Simulation summary

crystal & symmetry & functional & result \\
\hline
tetragonal Sc₄TiAs₅ & I4/m & r2SCAN & interband ε2 (0.5 eV) 18; interband ε2 (0.75 eV) 13; interband ε2 (1 eV) 12; interband ε2 (1.25 eV) 12; interband ε2 (1.5 eV) 12; interband ε2 (2 eV) 14 \\
hexagonal Ba₃Sr₂Al₅Sn & P6̄m2 & r2SCAN & reflectance (450 nm) 49 %; reflectance (550 nm) 50 %; reflectance (633 nm) 51 %; reflectance (650 nm) 50 % \\
SrZnOTe & Pnma & r2SCAN & electrons per atom (filled shells, Zn 3d) 9.9; band centre from the valence band top (filled shells, Zn 3d) -6.14 eV; electrons per atom (filled shells, O 2p) 5.4; band centre from the valence band top (filled shells, O 2p) -2.75 eV; electrons per atom (filled shells, Te 5s) 1.9; band centre from the valence band top (filled shells, Te 5s) -10.33 eV \\
tetragonal Y₅Ir₂Pd & I4/mcm & r2SCAN & field gradient Vzz (Pd) -3.69 ×10²¹ V/m²; field gradient's asymmetry (Pd) 0.00; quadrupole coupling size (Pd) 58.9 MHz; highest NQR line (Pd) 17.7 MHz \\
orthorhombic Pd₄CuTe & Cmcm & r2SCAN & colour CIELAB (L*) 82; colour CIELAB (a*) -1; colour CIELAB (b*) 6; colour CIELAB (C*) 7 \\
triclinic C₃H₈N₁₀O & P1̄ & HSE06 & calculated least direct gap 5.26 eV; calculated band gap with spin-orbit coupling 5.26 eV \\
orthorhombic C₇H₇NO₄ & Pna2₁ & r2SCAN+rVV10 & electron mass (along a) 1.9 m_e; electron mass (along b) 8.6 m_e; electron mass (along c) 18 m_e \\
Ba2Cu2Cm2Ti2O11 & P4/mmm & r2SCAN+U & electrons per atom (filled shells, Cm 5f) 7.1; band centre from the valence band top (filled shells, Cm 5f) -1.85 eV; electrons per atom (filled shells, Ti 3d) 1.9; band centre from the valence band top (filled shells, Ti 3d) -4.38 eV; electrons per atom (filled shells, O 2p) 5.0; band centre from the valence band top (filled shells, O 2p) -3.26 eV \\